PBE0 run on RbTlEr4Ta2W4O24 (P2, No. 3) finished: electronic part of the relative permittivity (ε_el) = 3.94, lowest Γ-point optical vibrational wavenumber = 32 cm-1, maximum phonon frequency ω_max at Γ (with NAC) = 1008 cm-1
r²SCAN+rVV10 run on NaSbTe2(21-34) slab (R-3m, No. 166) finished: surface energy per unit area = 0.40 J m-2
r²SCAN+rVV10 run on Mo2Tc (P42/mmc), (113) surface finished: surface energy per unit area = 3.50 J m-2
r2SCAN meta-GGA run on BaSiI (I-4, No. 82) finished: E_form = -1.22 eV per atom
r²SCAN+rVV10 run on K2NaAlH2F4 (I4/mmm) finished: E_form = -2.45 eV per atom
HSE06 hybrid DFT run on Hf2V2WO12 (Pbcn, No. 60) finished: calculated bandgap energy = 4.69 eV
r²SCAN+rVV10 run on RhIrS3(01-12) slab (R-3, No. 148) finished: ionisation energy = 5.51 eV
r²SCAN+rVV10 run on LiMg4Cu4Ge4 (Pmm2) finished: optical transmission window width above the lowest-energy plasmon = 0.00 eV, hyperbolic window width ΔE = 0.00 eV, C* value in CIELAB colour space = 19, CIE 1976 lightness (L*) = 64, a* value = -7, b* (yellowness/blueness) = -18
r²SCAN+rVV10 run on CsCuMgTe3(111) slab (Cmcm, No. 63) (remark: perhaps lowered by a distortion) finished: surface energy per unit area = 0.25 J m-2
QSGW run on RuC (F-43m) finished: lowest direct quasiparticle bandgap at the QSGW level = 1.34 eV
r2SCAN meta-GGA run on OsO2 (P42/mnm), (110) surface finished: surface energy per unit area = 1.73 J m-2
a learned potential, harmonic, on a structure that the potential relaxed and DFT didn't run on Sc3C4 (I4/m, No. 87) finished: frequency of the softest zone-centre optic mode with a machine-learning interatomic potential (negative when imaginary) = 121 cm-1, MLIP highest zone-center phonon frequency without the non-analytical correction = 1677 cm-1, lowest phonon frequency at cell-doubling wavevectors from a machine-learning potential (negative if imaginary) = -19 cm-1, MLIP minimum phonon frequency ω_min (negative if imaginary, otherwise 0) = -19 cm-1, highest phonon frequency from a machine-learned interatomic potential = 1679 cm-1
r2SCAN meta-GGA run on LiReC (F-43m, No. 216) finished: E_form = 0.47 eV per atom
r2SCAN meta-GGA run on BiZnO3 (R3, No. 146) finished: crystallographic density D_x = 8.44 g/cm³, decomposition energy (negative if stable) = 116 meV atom⁻¹, crystal binding energy relative to isolated atoms = 3.65 eV per atom
r²SCAN+rVV10 run on Po2Te3(10-10) slab (P3_121, No. 152) finished: ionisation energy = 4.84 eV
the Boltzmann equation for a metal (r²SCAN, scaled by Ziman's formula, with PBEsol's spin-orbit correction) run on ZrPd2Pt (P4/mmm, No. 123), spin-orbit: if heavy finished: ρ_ph(77 K) from Ziman's formula (r2SCAN, with any SOC correction) = 2.50 micro-ohm cm